Calculated properties

At the PBEsol level, La₂O₂Te [I4/mmm, No. 139] (+1.5% equibiaxial strain in (001)) shows an energy relative to the unstrained cell of 4.635 meV/atom and a mean in-plane stress, positive in tension of 2.345 GPa. At the PBEsol level, AlB2-type YB2 [P6/mmm] (-3.6% biaxial strain in the (0001) plane, other dimensions held) shows a resistivity times mean free path, ρλ (in the basal plane) of 8.709 10⁻¹⁶ Ω m², a resistivity times mean free path, ρλ (along c) of 13.69 10⁻¹⁶ Ω m², an energy relative to the unstrained cell of 44.30 meV/atom and a mean in-plane stress, positive in tension of -17.66 GPa.